Ge₂Mn₆Sn₄Y [P6/mmm] / r2SCAN / 4d-projected local density of states at the Fermi level per eV per yttrium atom 0.45 / 3d-projected local density of states at the Fermi level per eV per manganese atom 0.69 / 5s-projected local density of states at the Fermi level per eV per tin atom 0.027 / 5p-projected local density of states at the Fermi level per eV per tin atom 0.28 / 4s-projected local density of states at the Fermi level per eV per germanium atom 0.021 / 4p-projected local density of states at the Fermi level per eV per germanium atom 0.22
La2FeNiSi4 [Amm2] / r2SCAN / 5d-projected local density of states at the Fermi level per eV per lanthanum atom 0.64 / 4f-projected local density of states at the Fermi level per eV per lanthanum atom 0.078 / 3d-projected local density of states at the Fermi level per eV per iron atom 1.07 / 3d-projected local density of states at the Fermi level per eV per nickel atom 0.52 / 3p-projected local density of states at the Fermi level per eV per silicon atom 0.22
ORhY₃ [Cmcm] / r2SCAN / 4d-projected local density of states at the Fermi level per eV per yttrium atom 0.79 / 4d-projected local density of states at the Fermi level per eV per rhodium atom 0.32 / 2p-projected local density of states at the Fermi level per eV per oxygen atom 0.038
AlAuY [P-62m] / r2SCAN / 4d-projected local density of states at the Fermi level per eV per yttrium atom 0.75 / 5d-projected local density of states at the Fermi level per eV per gold atom 0.075 / 3p-projected local density of states at the Fermi level per eV per aluminum atom 0.45